Calculated properties

compound & system & theory & mass-weighted displacement ΔQ between the charge states (0/-1) [amu^½ Å] & largest displacement of an atom between the charge states (0/-1) [Å] \\
\hline
baddeleyite-type HfO$_2$ & iron in an interstitial position, spin state with total moment 2 μB for defect charge 0 and 1 μB for defect charge -1 & r2SCAN & 4.30 & 0.37 \\